Simulation summary

Task: estimate the HSE06-D3(BJ)//r2SCAN+rVV10 result for the reaction In(CH3)3(g) → In(CH3)2* + CH3* (dissociative adsorption; In(CH3)2 goes to the Ge rest atom and CH3 to the Ge adatom) at an adatom and the nearest rest atom (bare Ge and bare Ge) on clean Ge(111)-2×2 adatom surface (in-plane supercell area 1.66 nm²) (remark: not checked against measurements).
Answer: adsorption energy before reaction (negative if bound) -1.07 eV and reaction energy with the separated reactants as the zero of energy, to the product -2.01 eV

Q: What does RPBE on r2SCAN geometries give for vacancy-mediated migration of sodium in Si$_2$Zr in Cmcm (replacing Si, paired with a vacancy on the Si sublattice, axis lengths c < a < b) (remark: the same calculation in r2SCAN missed its lab check)?
A: The activation energy of diffusion at a fixed vacancy concentration is 1.11 eV.

Q: What does transition-state theory on r2SCAN+rVV10 give for the ligand transfer O* + BF3 → O-BF2* + F*, which hands F to a top Zn atom (originally bonded to 3 O) on bare wurtzite ZnO(10-10) (1.34 nm² cell) (remark: not checked against measurements; a higher saddle may lie on the way; the saddle covers only a later part of the step)?
A: The log10(k/s⁻¹) from the adsorbed state at 150 °C is 7.3, the log10(k/s⁻¹) from the adsorbed state at 250 °C is 8.5 and the log10(k/s⁻¹) from the adsorbed state at 350 °C is 9.2.

Q: What does ωB97X-D3(BJ) give for the transition state of the gas-phase ligand exchange Rh(C2H4)2(acac) + AlCl3 → Rh(C2H4)2Cl + Al(acac)Cl2 (singlet path, step 1 of 2; acac: acetylacetonate)?
A: The separation of the aluminum and oxygen atoms between which the reaction forms a bond is 2.12 Å and the Mayer bond order (MBO) of the Al–O bond created during the reaction is 0.45.

Task: estimate the optB88-vdW//rev-vdW-DF2 result for the reaction RuCp2* → Ru(Cp)* + (Cp)* on Al-terminated RuAl(100) precovered with 6.2 CH3 per nm² (slab cell with a surface area of 1.61 nm²) (remark: the same calculation in rev-vdW-DF2 missed its lab check on clean surfaces' barriers; the saddle has no imaginary mode on a rigid slab; a lower path may have been missed; DFT didn't follow the whole path).
Answer: reaction barrier measured from the adsorbed reactant 2.23 eV and transition-state energy referenced to the vapor-phase reactant 1.41 eV

Q: What does DD-r2SCAN + one-dimensional multiphonon theory with HSE06 coupling give for Ti on Zn's site in zinc-blende ZnS in F-43m (net spin 0 μB at charge +2 and 1 μB at charge +1) (remark: other routes probably dominate; such values missed their lab check badly, and real capture can be far faster)?
A: The σ$_p$ (direct multiphonon, 300 K, q = +1) is 7.5e-23 cm².

Task: estimate the transition-state theory on rev-vdW-DF2//r2SCAN+rVV10 result for the reaction Al(CH3)3(g) → Al(CH3)2* + CH3* (dissociative adsorption; Al(CH3)2 goes to the As atom and CH3 to the In atom) at a threefold atom at the trench's edge and the dimer atom that it bears (bare In and bare As) on clean InAs(001) β2(2×4) (in-plane supercell area 2.96 nm²) (remark: r2SCAN+rVV10 missed its lab check on barriers).
Answer: log10 of the rate in s⁻¹ per unoccupied site for gas-phase reactant at 1 Torr crossing the barrier at 400 °C 4.0, log10 of the rate in s⁻¹ per unoccupied site for gas-phase reactant at 1 Torr crossing the barrier at 550 °C 3.3, log10 of the rate in s⁻¹ per unoccupied site for gas-phase reactant at 1 Torr crossing the barrier at 700 °C 2.9, log10(k/s⁻¹) from the adsorbed state at 400 °C 12.0, log10(k/s⁻¹) from the adsorbed state at 550 °C 12.1 and log10(k/s⁻¹) from the adsorbed state at 700 °C 12.3

Task: estimate the r2SCAN on HSE06 geometries result for the $\mathrm{In_{Si}}$–$\mathrm{Ni_{i}}$ pair in diamond cubic Si in Fd$\bar{3}$m (charge 0, spin 1/2, about Cs symmetry, nucleus: Si with 1 Ni at 2.27 Å and 4 Si at 2.34 to 2.45 Å, 2.27 Å from the atom with the most spin) (remark: the isotropic part lacks core polarization).
Answer: isotropic hyperfine constant a(²⁹Si) -13.9 MHz and axial component b of the ²⁹Si hyperfine tensor (A∥ = a + 2b) -8.86 MHz